Computed values

According to DFT-r2SCAN, HgCu2GeS4 [Pmn2_1] (12 GPa) has an optical absorption threshold at 10 per micron of 2.409 eV, an optical reflectance for 589 nm light of 28.26 %, a real part of the complex refractive index at 589 nm of 3.240, an imaginary part of the refractive index at 589 nm of 0.298, a real part of the complex refractive index at 193 nm of 2.114 and an imaginary part of the refractive index at 193 nm of 1.592.
According to r2SCAN+rVV10, PtCaGe2 [R-3m] has a V/N of 20.0 Å^3/atom.
At the SevenNet-0 (machine-learned potential) level, AgNaF2 [Pmma] shows a V/N of 14.8 Å^3/atom.
At the DFT-HSE06 level, ScInN2 [P3m1] shows an energy relative to the P-3m1 ordering with 50% unlike pairs of 11.95 meV atom⁻¹.
At the PBEsol+DMFT level, HfCr4Se8 [P-3m1] shows a largest lasting magnetic moment of any d shell in the paramagnetic regime of 3.048 Bohr magnetons and a largest equal-time local magnetic moment of any d shell of 3.328 Bohr magnetons.
According to LAK, FeTi3O6 [Cmc2_1] (remark: doubtful) has a highest spin moment of any atom of 3.394 Bohr magnetons.
According to DFT-HSE06, LaMnIrP2 [F222] has a calculated band gap Eg of 0.00 eV.
According to PET-OMat-S (machine-learned potential), In4GaAs5 [I-4] has a V/N of 28.4 Å^3/atom.
At the DFT-PBEsol level, C3GeSi10 [R3m] shows a density of states within about 0.4 eV of the Fermi energy of 0.206 states/eV per atom.
According to DFT-PBEsol, Ru2Ba2AsPF2 [Imma] (under +1.5% shear between [100] and [001]) has a calculated band gap Eg of 0.00 eV.
At the evGW0@r2SCAN level, Bi2Ca5O2 [P4/mmm] (+3.6% (001) biaxial strain) shows a calculated band gap Eg of 2.40 eV.
At the PBEsol+SOC level, MnFe2B2 [P4/mbm] shows a density of states within about 0.2 eV of the Fermi energy of 0.843 states/eV per atom, a highest spin moment of any atom of 1.706 Bohr magnetons and a largest orbital moment magnitude on any atom of 0.031 Bohr magnetons.
At the PET-OMat-S (machine-learned potential) level, Ge7C [Pmm2] shows a V/N of 20.4 Å^3/atom.
At the r2SCAN+rVV10 level, Sc6SeTe8 [P3m1] shows a V/N of 29.5 Å^3/atom.
At the DFT-PBEsol level, Fe3W2As [P6_3/mmc] shows a density of states within about 0.4 eV of the Fermi energy of 1.181 states/eV per atom, a degree of spin polarisation around EF of -35.07 %, a highest spin moment of any atom of 1.112 Bohr magnetons, a MCA energy (positive for easy-axis anisotropy) of -0.536 meV atom⁻¹, a MCA energy density (+ easy axis, − easy plane) of -6.980 MJ/m³ and a μ_orb of the most magnetic element of 0.069 Bohr magnetons.
At the PET-OMat-S+D3(BJ) (machine-learned potential) level, NbCsRb2O4 [I-42m] (under +4.5% shear between [001] and [100]) shows a strain-induced change in total energy of 2.059 meV atom⁻¹ and a τ of 0.586 GPa.